Computed values

| Formula | Space group | Functional | Harmonic mean of the directional hole effective masses [m₀] |
|---|---|---|---|
| MgCl₂ (magnesium chloride) | P4₂/mnm | PBEsol+D3 | 1.391 |